{"formula": "SiH3Cl adsorbed on fluorinated α-Al2O3(0001), with 15.3 bridging F per nm²", "case": "coverage 0.73 per nm², intact", "xc": "r²SCAN+rVV10", "distortion energy of the surface on adsorption [eV]": 0.00, "deformation energy of the adsorbate [eV]": 0.00, "adsorbate-surface interaction energy relative to the deformed fragments [eV]": -0.23, "nonlocal vdW term of the adsorption energy [eV]": -0.16, "ΔZPE_ads [eV]": 0.02, "harmonic wavenumber of the highest-frequency adsorbate mode [cm-1]": 2263}
{"formula": "bis(hexafluoroacetylacetonato)copper adsorbed on α-cristobalite SiO2(101) with 4.9 single silanols per nm²", "case": "coverage 0.61 per nm², intact", "xc": "r²SCAN+rVV10", "distortion energy of the surface on adsorption [eV]": 0.19, "deformation energy of the adsorbate [eV]": 0.12, "adsorbate-surface interaction energy relative to the deformed fragments [eV]": -1.55, "nonlocal vdW term of the adsorption energy [eV]": -0.76}
{"formula": "atomic hydrogen on the bare GaN(101̄0) surface", "case": "surface concentration 1.01E14 cm-2", "xc": "r²SCAN+rVV10", "distortion energy of the surface on adsorption [eV]": 0.95, "adsorbate-surface interaction energy relative to the deformed fragments [eV]": -4.03, "nonlocal vdW term of the adsorption energy [eV]": -0.03, "ΔZPE_ads [eV]": 0.32, "harmonic wavenumber of the highest-frequency adsorbate mode [cm-1]": 3344}
{"formula": "SiHCl₃ on NH₂/H-terminated Si(100)-(2×1), one of each per dimer, with the NH₂ groups all on one side of the dimer row", "case": "molecularly adsorbed at 0.85 per nm²", "xc": "r²SCAN+rVV10", "remark": "distant slab atoms move, so it may depend on the cell's size", "distortion energy of the surface on adsorption [eV]": 0.25, "deformation energy of the adsorbate [eV]": 1.03, "adsorbate-surface interaction energy relative to the deformed fragments [eV]": -1.74, "nonlocal vdW term of the adsorption energy [eV]": -0.30, "ΔZPE_ads [eV]": 0.02, "harmonic wavenumber of the highest-frequency adsorbate mode [cm-1]": 2158}
{"formula": "HF adsorbed on Si₀.₅Ge₀.₅(100) with OH on the Si and H on the Ge of each dimer, on alternate sides of the row", "case": "molecularly adsorbed at 0.82 per nm²", "xc": "r²SCAN+rVV10", "remark": "one random arrangement of the alloy", "distortion energy of the surface on adsorption [eV]": 0.05, "deformation energy of the adsorbate [eV]": 0.05, "adsorbate-surface interaction energy relative to the deformed fragments [eV]": -0.82, "nonlocal vdW term of the adsorption energy [eV]": -0.09, "ΔZPE_ads [eV]": 0.07, "harmonic wavenumber of the highest-frequency adsorbate mode [cm-1]": 3136}
{"formula": "CO2 adsorbed on hydroxylated monoclinic ZrO2(-111), with 4.5 bridging OH per nm²", "case": "coverage 0.75 per nm², intact", "xc": "r²SCAN+rVV10", "remark": "a bond of the surface opens", "distortion energy of the surface on adsorption [eV]": 1.25, "deformation energy of the adsorbate [eV]": 2.29, "adsorbate-surface interaction energy relative to the deformed fragments [eV]": -4.70, "nonlocal vdW term of the adsorption energy [eV]": -0.23, "ΔZPE_ads [eV]": 0.07, "harmonic wavenumber of the highest-frequency adsorbate mode [cm-1]": 1670}
{"formula": "Ti(OiPr)4 adsorbed on bare rutile SnO2(110)", "case": "coverage 0.58 per nm², intact", "xc": "r²SCAN+rVV10", "distortion energy of the surface on adsorption [eV]": 0.52, "deformation energy of the adsorbate [eV]": 0.84, "adsorbate-surface interaction energy relative to the deformed fragments [eV]": -4.78, "nonlocal vdW term of the adsorption energy [eV]": -1.13}
{"formula": "trifluoroacetylacetone (enol) adsorbed on Ir(111), with a quarter layer of O in fcc hollows (2×2)", "case": "molecularly adsorbed at 0.98 per nm²", "xc": "r²SCAN+rVV10", "remark": "a bond of the surface opens", "distortion energy of the surface on adsorption [eV]": 2.30, "deformation energy of the adsorbate [eV]": 4.11, "adsorbate-surface interaction energy relative to the deformed fragments [eV]": -8.44, "nonlocal vdW term of the adsorption energy [eV]": -0.80}
{"formula": "RuCp2 adsorbed on TiN(111), with a full layer of NH in the places of the next N", "case": "molecularly adsorbed at 1.08 per nm²", "xc": "r²SCAN+rVV10", "remark": "an idealized termination", "distortion energy of the surface on adsorption [eV]": 0.03, "deformation energy of the adsorbate [eV]": 0.00, "adsorbate-surface interaction energy relative to the deformed fragments [eV]": -0.65, "nonlocal vdW term of the adsorption energy [eV]": -0.48}
{"formula": "SiH(NMe2)3 adsorbed on bare Ni(111)", "case": "molecularly adsorbed at 1.20 per nm²", "xc": "r²SCAN+rVV10", "remark": "at best metastable, as a reacted form is lower in r2SCAN+rVV10", "distortion energy of the surface on adsorption [eV]": 0.04, "deformation energy of the adsorbate [eV]": 0.22, "adsorbate-surface interaction energy relative to the deformed fragments [eV]": -1.63, "nonlocal vdW term of the adsorption energy [eV]": -0.77}
{"formula": "phenol adsorbed on β-Si3N4(0001) with 6.0 NH2 and 6.0 NH per nm²", "case": "molecularly adsorbed at 0.67 per nm²", "xc": "r²SCAN+rVV10", "distortion energy of the surface on adsorption [eV]": 0.19, "deformation energy of the adsorbate [eV]": 0.07, "adsorbate-surface interaction energy relative to the deformed fragments [eV]": -1.04, "nonlocal vdW term of the adsorption energy [eV]": -0.31}
{"formula": "SiH₂I₂ precursor or gas species adsorbed on hydroxylated anatase TiO₂(001), terminal OH site density 4.7/nm²", "case": "molecularly adsorbed at 0.78 per nm²", "xc": "r²SCAN+rVV10", "remark": "the real surface's reconstruction is left out; at best metastable, as a reacted form is lower in r2SCAN+rVV10", "distortion energy of the surface on adsorption [eV]": 0.01, "deformation energy of the adsorbate [eV]": 0.00, "adsorbate-surface interaction energy relative to the deformed fragments [eV]": -0.58, "nonlocal vdW term of the adsorption energy [eV]": -0.34, "ΔZPE_ads [eV]": 0.01, "harmonic wavenumber of the highest-frequency adsorbate mode [cm-1]": 2267}
{"formula": "In(acac)3 adsorbed on fluorinated bixbyite In2O3(111), with 10.1 F per nm²", "case": "molecularly adsorbed at 0.56 per nm²", "xc": "r²SCAN+rVV10", "remark": "partly dissociated, with a bond stretched by over 18%; one of several forms of this termination", "distortion energy of the surface on adsorption [eV]": 1.32, "deformation energy of the adsorbate [eV]": 2.89, "adsorbate-surface interaction energy relative to the deformed fragments [eV]": -6.75, "nonlocal vdW term of the adsorption energy [eV]": -1.19}
{"formula": "H₂S adsorbate on a clean bixbyite Y₂O₃(111) slab", "case": "molecularly adsorbed at 0.52 per nm²", "xc": "r²SCAN+rVV10", "remark": "at best metastable, as a reacted form is lower in r2SCAN+rVV10", "distortion energy of the surface on adsorption [eV]": 0.02, "deformation energy of the adsorbate [eV]": 0.01, "adsorbate-surface interaction energy relative to the deformed fragments [eV]": -0.45, "nonlocal vdW term of the adsorption energy [eV]": -0.12, "ΔZPE_ads [eV]": 0.06, "harmonic wavenumber of the highest-frequency adsorbate mode [cm-1]": 2519}
{"formula": "hexafluoroacetylacetone (enol) adsorbed on bare InP(110)", "case": "molecularly adsorbed at 0.68 per nm²", "xc": "r²SCAN+rVV10", "distortion energy of the surface on adsorption [eV]": 0.53, "deformation energy of the adsorbate [eV]": 1.91, "adsorbate-surface interaction energy relative to the deformed fragments [eV]": -3.69, "nonlocal vdW term of the adsorption energy [eV]": -0.53}
{"formula": "BCl₃ on p(2×1)-O/Mo(110), 0.5 ML O in threefold hollows", "case": "molecularly adsorbed at 0.89 per nm²", "xc": "r²SCAN+rVV10", "remark": "at best metastable, as a reacted form is lower in r2SCAN+rVV10", "distortion energy of the surface on adsorption [eV]": 0.01, "deformation energy of the adsorbate [eV]": 0.02, "adsorbate-surface interaction energy relative to the deformed fragments [eV]": -0.56, "nonlocal vdW term of the adsorption energy [eV]": -0.36, "ΔZPE_ads [eV]": 0.01, "harmonic wavenumber of the highest-frequency adsorbate mode [cm-1]": 969}
{"formula": "hexafluorobutadiene adsorbed on bare monoclinic HfO2(-111)", "case": "coverage 0.76 per nm², intact", "xc": "r²SCAN+rVV10", "remark": "at best metastable, as a reacted form is lower in r2SCAN+rVV10", "distortion energy of the surface on adsorption [eV]": 2.17, "deformation energy of the adsorbate [eV]": 3.53, "adsorbate-surface interaction energy relative to the deformed fragments [eV]": -7.75, "nonlocal vdW term of the adsorption energy [eV]": -0.60}
{"formula": "SiF2 adsorbed on bare CoSi2(111), ending in a Si-Co-Si trilayer", "case": "coverage 0.91 per nm², intact", "xc": "r²SCAN+rVV10", "distortion energy of the surface on adsorption [eV]": 0.16, "deformation energy of the adsorbate [eV]": 0.01, "adsorbate-surface interaction energy relative to the deformed fragments [eV]": -2.93, "nonlocal vdW term of the adsorption energy [eV]": -0.22, "ΔZPE_ads [eV]": 0.06, "harmonic wavenumber of the highest-frequency adsorbate mode [cm-1]": 911}
{"formula": "N2H4 adsorbed on W(110), with half a layer of O in threefold hollows (2×1)", "case": "coverage 0.88 per nm², intact", "xc": "r²SCAN+rVV10", "distortion energy of the surface on adsorption [eV]": 0.39, "deformation energy of the adsorbate [eV]": 0.35, "adsorbate-surface interaction energy relative to the deformed fragments [eV]": -2.42, "nonlocal vdW term of the adsorption energy [eV]": -0.34, "ΔZPE_ads [eV]": 0.11, "harmonic wavenumber of the highest-frequency adsorbate mode [cm-1]": 3493}
{"formula": "SiH(NMe2)3 adsorbed on bare RuAl(110)", "case": "coverage 1.00 per nm², intact", "xc": "r²SCAN+rVV10", "remark": "at best metastable, as a reacted form is lower in r2SCAN+rVV10", "distortion energy of the surface on adsorption [eV]": 0.23, "deformation energy of the adsorbate [eV]": 0.84, "adsorbate-surface interaction energy relative to the deformed fragments [eV]": -2.68, "nonlocal vdW term of the adsorption energy [eV]": -0.82}
{"formula": "SiH(NMe2)3 adsorbed on bare Co(0001)", "case": "molecularly adsorbed at 1.19 per nm²", "xc": "r²SCAN+rVV10", "remark": "at best metastable, as a reacted form is lower in r2SCAN+rVV10", "distortion energy of the surface on adsorption [eV]": 0.06, "deformation energy of the adsorbate [eV]": 0.29, "adsorbate-surface interaction energy relative to the deformed fragments [eV]": -1.67, "nonlocal vdW term of the adsorption energy [eV]": -0.80}
{"formula": "SiHCl₃ adsorption complex on clean Cu(111)", "case": "molecularly adsorbed at 1.14 per nm²", "xc": "r²SCAN+rVV10", "remark": "at best metastable, as a reacted form is lower in r2SCAN+rVV10", "distortion energy of the surface on adsorption [eV]": 0.00, "deformation energy of the adsorbate [eV]": 0.00, "adsorbate-surface interaction energy relative to the deformed fragments [eV]": -0.49, "nonlocal vdW term of the adsorption energy [eV]": -0.38, "ΔZPE_ads [eV]": 0.00, "harmonic wavenumber of the highest-frequency adsorbate mode [cm-1]": 2296}
{"formula": "HfF₄ on the 0.25 ML hcp-O (2×2) precovered Ru(0001) surface", "case": "molecularly adsorbed at 0.99 per nm²", "xc": "r²SCAN+rVV10", "distortion energy of the surface on adsorption [eV]": 0.30, "deformation energy of the adsorbate [eV]": 1.04, "adsorbate-surface interaction energy relative to the deformed fragments [eV]": -2.92, "nonlocal vdW term of the adsorption energy [eV]": -0.46, "ΔZPE_ads [eV]": 0.01, "harmonic wavenumber of the highest-frequency adsorbate mode [cm-1]": 656}
{"formula": "CHF₃/NiAl(110), clean surface", "case": "molecularly adsorbed at 1.08 per nm²", "xc": "r²SCAN+rVV10", "distortion energy of the surface on adsorption [eV]": 0.00, "deformation energy of the adsorbate [eV]": 0.00, "adsorbate-surface interaction energy relative to the deformed fragments [eV]": -0.21, "nonlocal vdW term of the adsorption energy [eV]": -0.13, "ΔZPE_ads [eV]": 0.01, "harmonic wavenumber of the highest-frequency adsorbate mode [cm-1]": 3075}
{"formula": "Ta(NtBu)(NEt2)3 adsorbed on amorphous InGaZnO4 with 6.9 OH per nm²", "case": "molecularly adsorbed at 0.43 per nm²", "xc": "r²SCAN+rVV10", "remark": "one small patch, and a learned potential made the glass; the surface is metastable, as it has a lower form; a bond of the surface opens", "distortion energy of the surface on adsorption [eV]": 1.95, "deformation energy of the adsorbate [eV]": 2.36, "adsorbate-surface interaction energy relative to the deformed fragments [eV]": -6.00, "nonlocal vdW term of the adsorption energy [eV]": -1.11}
{"formula": "EtI adsorbed on bare β-Mo2N(001)", "case": "molecularly adsorbed at 0.69 per nm²", "xc": "r²SCAN+rVV10", "remark": "the surface is metastable, as it has a lower form; at best metastable, as a reacted form is lower in r2SCAN+rVV10", "distortion energy of the surface on adsorption [eV]": 0.16, "deformation energy of the adsorbate [eV]": 0.13, "adsorbate-surface interaction energy relative to the deformed fragments [eV]": -1.56, "nonlocal vdW term of the adsorption energy [eV]": -0.43}
{"formula": "CF2 adsorbed on a free monolayer of MoS2, with one top S in 16 missing", "case": "coverage 0.72 per nm², intact", "xc": "r²SCAN+rVV10", "distortion energy of the surface on adsorption [eV]": 0.60, "deformation energy of the adsorbate [eV]": 0.34, "adsorbate-surface interaction energy relative to the deformed fragments [eV]": -2.73, "nonlocal vdW term of the adsorption energy [eV]": -0.31, "ΔZPE_ads [eV]": 0.09, "harmonic wavenumber of the highest-frequency adsorbate mode [cm-1]": 1059}
{"formula": "RuCp2 adsorbed on Ge(100)-(2×1), with one OH and one H on each dimer, and every OH on the same side of the row", "case": "coverage 0.78 per nm², intact", "xc": "r²SCAN+rVV10", "distortion energy of the surface on adsorption [eV]": 0.06, "deformation energy of the adsorbate [eV]": 0.02, "adsorbate-surface interaction energy relative to the deformed fragments [eV]": -0.77, "nonlocal vdW term of the adsorption energy [eV]": -0.43}
{"formula": "ZnEt2 adsorbed on diamond(100)-(2×1), with one H on each dimer atom", "case": "coverage 0.99 per nm², intact", "xc": "r²SCAN+rVV10", "distortion energy of the surface on adsorption [eV]": 0.00, "deformation energy of the adsorbate [eV]": 0.01, "adsorbate-surface interaction energy relative to the deformed fragments [eV]": -0.51, "nonlocal vdW term of the adsorption energy [eV]": -0.38}